Crystal, Space group, Case, Functional, Remark, Result
ordered Hf0.8Zr0.2S1.2Se0.8, P3m1, at 1 GPa, r2SCAN+D3(BJ), -, direction-averaged hole mass mh (harmonic mean) 0.340 m0
InPS2, R-3m, -, MACE-MPA-0 (machine-learned potential), -, enthalpy of formation 0.09 eV per atom
Pt5CuP, P4/mmm, -, PET-MAD-S 1.6 (machine-learned potential), -, average volume per atom 14.8 A^3/atom
ordered FeSn0.5Si0.5, P4/mmm, on the lattice of Fe2GaSi, MACE-MPA-0 (machine-learned potential), -, bulk modulus K 359 GPa
Na2InBiCl6, R3, -, rSCAN, doubtful: it includes the strain energy of another functional's geometry, enthalpy of formation -1.48 eV per atom
InBiSe2, R3m, +1.5% uniaxial strain along [1-100], DSH, "doubtful: the k-points may have missed a band edge, or a crossing of bands", calculated band gap 0.59 eV
double perovskite Ba2MgUO6, -, +1% biaxial strain in the (111) plane, r2SCAN+SOC, -, "strain energy Es 2.113 meV atom⁻¹; average in-plane normal stress (+ tensile, − compressive) 2.267 GPa"
CaIn2SiO6, Cc, at 8 GPa, r²SCAN, doubtful, direction-averaged hole mass mh (harmonic mean) 2.164 m0